Task: estimate the DFT (PBEsol) result for ZrScP4 (P6/mmm).
Answer: calculated energy band gap 0.00 eV

Task: estimate the hybrid DFT (HSE06) result for AgKO2 (Cmcm).
Answer: calculated Eg^dir 3.042 eV

As measured, O2Sn (P42/mnm) has an electron mass of 0.3 m_e (density-of-states).
Q: What does TASK give for O2Sn (Ama2)?
A: The me* is 0.55 m0.

Q: What does r2SCAN+D3(BJ) give for C10F4N4S4 (P21/c) (lattice fixed to that of C10H4N4S4)?
A: The calculated energy band gap is 1.55 eV.

Task: estimate the BLYP result for Ca4ClSbSe2 (I4/mmm) (lattice fixed to that of Ca4AsSe2Cl).
Answer: calculated Eg^dir 1.305 eV

Q: What does PET-OMat-S (machine-learned potential) give for BaSrMg5Au5 (Pmmm)?
A: The bulk modulus B0 is 54 GPa.

Q: What does MACE-MPA-0 (machine-learned potential) give for Mg2Ta2O7 (Fd-3m)?
A: The GH is 99.18 GPa, the Hill Young's modulus EH is 244.4 GPa, the elastic stiffness constant C11 is 290.0 GPa, the elastic stiffness constant C12 is 83.20 GPa, the elastic stiffness constant C44 is 96.46 GPa and the isotropic Poisson ratio (VRH) is 0.232.

Q: What does DD-RSH-CAM give for MoOCl4 (I4)?
A: The calculated energy band gap is 2.84 eV.

Q: What does DFT (r2SCAN) give for MnPd2 (Cmcm) (remark: not the ground state; without LO-TO splitting)?
A: The highest-frequency Γ mode without LO–TO splitting is 223 cm^-1.

Task: estimate the DFT (PBEsol) result for BiKO6Sn2 (R3).
Answer: elastic stiffness constant C33 184.4 GPa, elastic stiffness constant C44 67.16 GPa, isotropic Poisson ratio (VRH) 0.277, polycrystalline P-wave velocity 5.458 km/s, polycrystalline transverse sound velocity 3.030 km/s and ΘD (elastic) 421.3 K

Q: What does DFT (r2SCAN) give for PtGeO (Pca21)?
A: The calculated energy band gap is 1.29 eV.

Task: estimate the r2SCAN0 result for Cd3STe2 (Imm2).
Answer: calculated energy band gap 2.38 eV

Q: What does vdW-DF3-opt2 give for Ba4I2STe (P-1) (remark: doubtful: it includes the strain energy of another functional's geometry)?
A: The energy relative to the ordered P2/m structure is 19.56 meV/atom.

Task: estimate the optPBE-vdW result for Mo3Al3Co2 (Pmm2).
Answer: DOS within ~0.2 eV of EF 0.892 states/eV per atom, DOS spin polarization near EF -6.62 % and maximum local spin moment 0.224 μB

Task: estimate the DFT (PBEsol) result for CaCdLa (I4mm).
Answer: elastic stiffness constant C13 28.92 GPa, elastic stiffness constant C33 44.84 GPa, elastic stiffness constant C44 25.56 GPa, isotropic Poisson ratio (VRH) 0.270, polycrystalline P-wave velocity 3.193 km/s and polycrystalline transverse sound velocity 1.793 km/s

Q: What does GAM give for CO2 (Pbcn) (remark: doubtful: it includes the strain energy of another functional's geometry)?
A: The total energy with respect to the P42/mnm structure is 3.69 meV/atom.